amorphous SiO2 with 4.1 OH per nm², WCl5 adsorbed on a full inhibitor layer of (dimethylamino)trimethylsilane (bound by SiMe3(NMe2) + H* → SiC3H9* + C2H7N; 2.8 per nm²), less one molecule per cell,, 1.45 nm² cell; transition-state theory on optB88-vdW//r2SCAN+rVV10 (remark: not checked against measurements; one patch of a glass that a learned potential made; the slab has a lower form; with estimated vibrations); Arrhenius E_des for intact molecular desorption at 400 °C 0.87 eV; log10 of the molecular desorption rate constant in s⁻¹ at 250 °C 8.9; log10 of the molecular desorption rate constant in s⁻¹ at 400 °C 10.8; log10 of the molecular desorption rate constant in s⁻¹ at 550 °C 12.0